1. Mg7Ga4 [P-6m2], neutral Ga vacancy (10-fold site), 33-atom cell, Mg-rich: PET-OMat-S (machine-learned potential) formation energy E_f 0.36 eV
2. tetragonal Ru₂AuAl₃(110) surface [P4/mmm], slab thickness = 4.3 Å: r2SCAN γ_surf 1.94 J m-2
3. monoclinic Ta₂Nb₃Te₄ [Cm]: MACE-MPA-0 (machine-learned potential) atomic volume 21.5 Å³ per atom
4. hexagonal Ca₂Cu₃Ge [P6₃/mmc], neutral Ge vacancy (V_Ge), 36 atoms per supercell, pure elements as reference: r2SCAN formation energy E_f 2.55 eV
5. rhombohedral Cu₃AgAl₄O₈ [R3̄m]: MACE-MPA-0 (machine-learned potential) enthalpy of formation -2.16 eV per atom
6. tetragonal Mg₂Au₄AgZn [P4/mmm], In-on-Mg substitution (In_Mg) (14-fold site), 1 of 8 replaced: HSE12s mean density of states in a window of roughly ±0.4 eV centred on EF 0.225 states/eV per atom
7. SrCu3, (11-20) film, about 10 Å thick, with Zn for the outermost Cu: vdW-DF2 workfunction 3.61 eV
8. Pt2Ni5 [C2/m], (001) surface, 17.0 Å film: HSE06 (remark: doubtful: the cells may be in different spin or electronic states, so their differences needn't come from the stated change) mean density of states in a window of roughly ±0.2 eV centred on EF 0.272 states/eV per atom, spin polarization near the Fermi level -24.51 %, largest on-site spin moment 1.196 μB
9. orthorhombic TiRh₂Sn [Immm]: SG4 atomic volume 15.3 Å³ per atom
10. Ca2AlNbO6 [P21/c], (010) surface, 8.1 Å film: HSE06 calculated smallest direct gap 4.316 eV
11. tetragonal CrNi₄(110) surface [I4/m], slab thickness = 3.9 Å: MEAM (force field) γ_surf 2.24 J m-2
12. monoclinic AlGa₂PAs₂ [C2/m]: SevenNet-l3i5 (machine-learned potential) K0 74 GPa
13. V5Cr4 [I4/mmm]: MGGAC mean density of states in a window of roughly ±0.2 eV centred on EF 0.977 states/eV per atom
14. monoclinic Hf₂TiC₂(001) surface [C2/m], slab thickness = 5.9 Å: r2SCAN workfunction 2.82 eV
15. rhombohedral Mg₄HfZr₃Cu₃AgIn₄ [R3m]: r2SCAN energy of mixing ΔE_mix (reference states: Mg₄Hf₄Cu₃AgIn₄ and Mg₄Zr₄Cu₃AgIn₄, both in space group P4̄3m) -1.421 meV per atom
16. tetragonal AlHfNbO₆(100) surface [P4₂nm], slab thickness = 7.0 Å: PBEsol E_vac − E_VBM 7.44 eV